binary-encounter-Bethe (BEB) theory on Hartree-Fock orbitals with an ωB97M-V threshold gives gaseous SnMe2F2 (name: difluorodimethyltin) (remark: this method missed its lab check) a peak total electron-impact ionization cross section of 10.2 Å².
binary-encounter-Bethe (BEB) theory on G0W0 levels//ωB97X-D3(BJ) predicts that gaseous PbH3 (name: lead trihydride) (remark: this method missed its lab check; too low, as an outer core shell is left out) has a peak total electron-impact ionization cross section of 6.16 Å².
binary-encounter-Bethe (BEB) theory on G0W0 levels//ωB97X-D3(BJ) gives gaseous RhClBr (name: bromochlororhodium) (remark: not checked against measurements) a peak total electron-impact ionization cross section of 13.2 Å² and an electron energy at the peak of the ionization cross section of 70 eV.
binary-encounter-Bethe (BEB) theory on G0W0 levels//ωB97X-D3(BJ) gives gaseous Ga(OiPr)2 (name: diisopropoxogallium) (remark: this method missed its lab check) a peak total electron-impact ionization cross section of 24.2 Å².